Calculations on a Zn atom (neighbours O at 1.95, 1.97, 2.01 and 2.02 Å; nearest metal Zn at 3.01 Å; 2.14 Å from the defect) at an O vacancy (charge +2; the missing O was bonded to 1 In and 2 Zn; nearest metals Zn at 2.0 Å, Zn at 2.1 Å, In at 2.3 Å, Zn at 3.2 Å and In at 3.6 Å) in amorphous indium-zinc oxide (5:1 In:Zn) with r²SCAN ΔSCF (remark: not checked against measurements; a learned potential made the glass; without the cell's charged background, about 0.2 eV higher per unit of positive charge) yield a Zn 2p core-level shift (CLS) from the mean Zn binding energy in the pristine film of 0.55 eV.

With ωB97M-V/C-PCM//B3LYP-D4, we obtain for the cleavage of the Y–O bond by aqueous F⁻ in the YF₂(H₂O)-OY(OH)₂(H₂O) cluster model of Y₂O₃ (3 extra explicit H2O, [etchant] = 1 M, incoming ligand coordinates to the metal first) (remark: this method missed its lab check; in ωB97M-V/SMD it lies below a neighboring minimum, so is no barrier from that side; includes the metal's uptake of water; the metal may hold too few waters; forms with a further bridge, which can be much lower, were left out) a ΔG(separated reactants → Y-O cleavage TS3) at 25 °C of -124.7 kJ mol⁻¹.

With HSE06 ΔSCF on r²SCAN+rVV10 geometries, we obtain for a surface O atom (bonded to 2 Hf; accepting an H bond from N; 0.6 Å below the adsorbate-free surface's top heavy atom) beside reacted Zr(NMe2)4 (turned into C8H26N4Zr (with H2 from the slab, on O)) on hydroxylated monoclinic HfO2(001), with 7.6 bridging OH per nm² (coverage 0.95 per nm²) (remark: its lab check passed, but had no case like this; other products may be lower) a binding energy E_b of the oxygen 1s level with respect to the vacuum level of the surface without adsorbates (calibrated to one measured line) of 534.50 eV and a ΔBE(O 1s) vs. the substrate peak of -0.81 eV.

Calculations on the recoil ejection of H from the surface of pristine Ge(100) in the p(2×2) buckled-dimer reconstruction after an uptake of 3.1 HCl nm⁻² (3.32 eV H recoil perpendicular to and away from the surface, site 0.52 Å below the outermost atom, 1 H–Ge surface bond, cell area 1.28 nm², 0 K, one run) with r²SCAN molecular dynamics yield a spin moment inside the atomic spheres of the hydrogen at 2.27 fs of 0.00 Bohr magnetons, a spin moment inside the atomic spheres of the hydrogen at 5.33 fs of 0.23 Bohr magnetons, a spin moment inside the atomic spheres of the hydrogen at 9.97 fs of 0.34 Bohr magnetons and a spin moment inside the atomic spheres of the hydrogen at 16.59 fs of 0.37 Bohr magnetons.

Calculations on Ti(0001) with one top-layer Ti atom replaced by Ga with rev-vdW-DF2 (remark: this method missed its lab check on pure metals; magnetic, but relaxed without spin; not fully relaxed) yield a substitutional impurity formation energy (μ_Ga set by gaseous GaH₃ minus 3/2 H₂, μ_Ti by bulk solid Ti) of -3.14 eV and an E_segr from a like site at 4.5 Å depth to this site (negative if exothermic) of -0.42 eV.

With rev-vdW-DF2//r²SCAN+rVV10, we obtain for the reaction Ga-N-H* + SiH2I2 → Ga-N-SiH2I* + HI (next cycle's ligand exchange; following N-H* + GaMe3 → N-GaMe2* + CH4 and then N-GaMe2* + NH3 → N-GaMe(NH2)* + CH4 and then N-GaMe(NH2)* + NH3 → N-Ga(NH2)2* + CH4; the grafted Ga is bonded to one N and one NH2 of the surface) on β-Si3N4(0001) with 6.0 NH2 and 6.0 NH per nm² (1.50 nm² cell) (remark: r2SCAN+rVV10 missed its lab check on barriers; a higher saddle may lie on the way) an activation energy E_a measured from the adsorbed state of 1.37 eV, an energy of the activated complex with the isolated reactants taken as zero of -0.19 eV, an E_b,rev from an intermediate state of 1.36 eV and an overall energy barrier including desorption (largest rise from any state to a subsequent one) of 1.42 eV.

With transition-state theory on rev-vdW-DF2//r²SCAN+rVV10, we obtain for the reaction OH* + phenol → OPh* + H2O (surface group's replacement) on α-cristobalite SiO2(101) with 4.9 single silanols per nm² (1.63 nm² cell) (remark: not checked against measurements) a log_10 k(300 °C) for barrier crossing by the adsorbed reactant (k in s⁻¹) of 0.5 and a log_10 k(400 °C) for barrier crossing by the adsorbed reactant (k in s⁻¹) of 2.2.

Calculations on vacancy-compensated La-doped Pca2₁ HfO₂, La on 6.25% of cation sites and vacancies on 1.56% of O sites (biaxially strained (0%) (001) film, single Hf₃₀La₂O₆₃ SQS, coherent polarization reversal through the tetragonal structure) with DFT (LDA) (remark: not checked against measurements; the tetragonal structure is distorted) yield a ferroelectric switching barrier of 68.2 meV per formula unit, an end-point energy difference of the switching path (final minus initial) at fixed dopant arrangement of 42.4 meV per formula unit and a ferroelectric polarization P_s along c, half of the total reversal 2P_s of 49.9 μC/cm².